DFT results

HSEsol predicts that Mg₂SSe₃Sn₄Te₂ (Cm) (remark: doubtful: the k-points may have missed a band edge, or a crossing of bands) has a calculated direct gap Eg,dir of 0.262 eV. r²SCAN predicts that Zr6PtPd (Pm-3) has a volume of 20.3 Å^3/atom. GGA-PBEsol predicts that CdPb₂S₄Sn (R3m) (cell parameters taken from Pb₂CdSnSe₄) (remark: doubtful: a control may not isolate what it is meant to, or may not be quite as described) has a calculated direct gap Eg,dir of 0.912 eV. r²SCAN predicts that Rh2AgGe (P4/mmm) has a lowest optical phonon frequency at Γ (imaginary shown as negative) of 49.87 1/cm. vdW-DF-cx gives InGa4N2As3 (R3m) a calculated band gap of 0.00 eV. vdW-DF-cx gives BrCl₂K (R-3m) a bulk modulus K of 14 GPa. rev-vdW-DF2 gives 1T-SSeSn a volume of 24.7 Å^3/atom. HSE gives SrHg2 (Cmmm) (remark: doubtful: the cell's symmetry or starting geometry may have kept it from a lower structure) a density of states within about 0.4 eV of the Fermi energy of 0.521 states/eV per atom.